DFT (r2SCAN) gives Al2 Hf1 O5 (Cmcm, #63) (remark: has imaginary modes) a phonon ω_min (imaginary modes negative) of -113 1/cm, an ω_max of 932 1/cm and a maximum ω_LO(Γ) of 932 1/cm.
DFT (r2SCAN) gives Ba3 O6 Rh1 (C2/m, #12) (remark: has imaginary modes) a phonon ω_min (imaginary modes negative) of -25 1/cm and an ω_max of 677 1/cm.
DFT (r2SCAN) predicts that Rb2Be2Si2O7 (Pnn2) (remark: has imaginary modes) has a phonon ω_min (imaginary modes negative) of -21 1/cm, an ω_max of 1195 1/cm and a maximum ω_LO(Γ) of 1195 1/cm.
DFT (r2SCAN) gives Tb5NiPb3 (P63/mcm) (remark: has imaginary modes) a phonon ω_min (imaginary modes negative) of -28 1/cm and an ω_max of 151 1/cm.
r2SCAN+rVV10 gives molybdenum ditelluride (P-6m2, #187) (remark: has imaginary modes) a phonon ω_min (imaginary modes negative) of -8 1/cm and an ω_max of 293 1/cm.
DFT (r2SCAN) gives strontium aluminate (C2, #5) (remark: has imaginary modes) a phonon ω_min (imaginary modes negative) of -25 1/cm, an ω_max of 946 1/cm and a maximum ω_LO(Γ) of 946 1/cm.
DFT (r2SCAN) predicts that tetragonal strontium carbide (I4/mmm, #139) (remark: has imaginary modes) has a phonon ω_min (imaginary modes negative) of -58 1/cm and an ω_max of 1909 1/cm.
r2SCAN+rVV10 gives F10 H1 P1 Pb2 (P-1, #2) (remark: has imaginary modes) a phonon ω_min (imaginary modes negative) of -23 1/cm, an ω_max of 1622 1/cm and a maximum ω_LO(Γ) of 1622 1/cm.